HgScHf2N2 [P63/mmc] by DFT-r2SCAN => formation energy per atom -1.44 eV atom⁻¹